First-principles data

We ran transition-state theory on r2SCAN+rVV10 (no better than guessing on published processes) on the initial uptake of tetrakis(dimethylamido)molybdenum after the inhibitor bis(dimethylamino)dimethylsilane (100 Pa; a full layer wherever it stays) on bare Mo(110) versus amorphous Si3N4 with 4.3 NH2 and 4.3 NH per nm² (precursor at 10 Pa) (remark: this method missed its lab check on sticking probabilities; first steps on ideal surfaces, not a film's selectivity; one patch of a glass that a learned potential made; the reference surface relaxed to a lower form; the slab has a lower form; this approach missed its lab check on selectivity; uptake on Mo(110) may be too high) and found that its log10 of the ratio of the uptake rate on Mo(110) to that on Si3N4 at 150 °C is -16.3, its log10 of the ratio of the uptake rate on Mo(110) to that on Si3N4 at 250 °C is -13.6 and its log10 of the ratio of the uptake rate on Mo(110) to that on Si3N4 at 350 °C is -11.9.